Simulation summary

| formula | space group | case | theory | remark | CBM effective mass [m₀] |
|---|---|---|---|---|---|
| GeSe₂ | I-42d | +2.4% (001) biaxial strain | rVV10 | doubtful: it relaxed to a cell whose proportions differ from the given one's by over 8% | 0.54 |
| HgLi₂SiSe₃Te | P1 | ordered P1 structure with 50% unlike-atom pairs | DFT-PBEsol | - | 0.15 |
| spinel Ga₂ZnO₄ | - | under uniaxial strain of -0.8% in the [001] direction | DFT-PBEsol | - | 0.24 |
| AlIn₅P₅Sb | Pmm2 | under uniaxial strain of +2% in the [100] direction | GLLB-SC | - | 0.08 |
| SnGeSSe | Pm | [100], [001] shear strain component = +2.25% | DFT-HSE06 | - | 0.29 |
| C₂₀H₁₉NO₄ | P-1 | -3.6% equibiaxial strain in (010), other strain components zero | r2SCAN+D3(BJ) | doubtful | 5.71 |
| C₂₀H₁₇N₃O₃ | P1 | at p = 1 GPa | mTASK | doubtful | 7.01 |
| PtSnHfSe₆ | R3 | - | rev-vdW-DF2 | - | 1.25 |